Calculated properties

crystal, case, theory, remark, nuclear quadrupole coupling constant C_Q of ¹⁷O [MHz], asymmetry parameter η of the electric field gradient tensor
amorphous InGaZnO4, "O atom (bonded to 1 Ga and 2 Zn; 3.01 Å from the defect) at an O vacancy holding two H (charge 0; as two H on metals; the missing O was bonded to 1 In, 1 Ga and 1 Zn; nearest metals Ga at 1.8 Å, Zn at 2.2 Å, In at 2.3 Å, Zn at 2.8 Å and Ga at 3.6 Å)", r2SCAN meta-GGA, such values missed their lab check; a learned potential made the glass; includes a lasting rearrangement of the glass, 4.62, 0.78